Computed values

Compound	Symmetry	System	Method	Remark	Substitution energy [eV]
1T-HfS2	P-3m1	Zr substituting for Hf, 1 in 9	optB88-vdW	-	0.23
BiSbSeTe$_{2}$	Cm	As substituting for Te (site 1 of 4), 1 in 12	PBE+D3(BJ)	-	0.69
TaNbN	P4/nmm	O substituting for N, 1 in 8	PBEsol	-	-1.12
GeSb$_{2}$S$_{4}$	R3m	Sn substituting for Sb (site 1 of 2), 1 in 8	LAK	doubtful: it includes the strain energy of another functional's geometry	-0.38
TiMoSe2Te2	P3m1	Bi substituting for Te (next to 3 Ti), 1 in 8	rev-vdW-DF2	-	0.76
Pd$_{4}$Al$_{3}$Ge	R3	Sb substituting for Ge, 1 in 4	r2SCAN	doubtful: it includes the strain energy of another functional's geometry	0.88
MoAlB MAB phase	-	Pb substituting for Al, 1 in 10	MACE-MPA-0 (machine-learned potential)	-	3.15
ordered Ta$_{0.5}$Nb$_{0.5}$C	P4/mmm	Hf substituting for Nb, 1 in 8	vdW-DF-cx	doubtful: it includes the strain energy of another functional's geometry	-0.94
LiPd$_{2}$Sn	Fm-3m	Au substituting for Pd, 1 in 16	MACE-MPA-0 (machine-learned potential)	-	0.61
Mg4S3Te	P3m1	I substituting for Te, 1 in 4	SevenNet-l3i5 (machine-learned potential)	-	-0.32
pyrite-type palladium diselenide	-	Te substituting for Se, 1 in 16	PBE	-	-0.01
delta-Al$_{3}$Ni$_{2}$	-	Ga substituting for Al (11-fold site), 1 in 18	LDA	doubtful: it includes the strain energy of another functional's geometry	0.29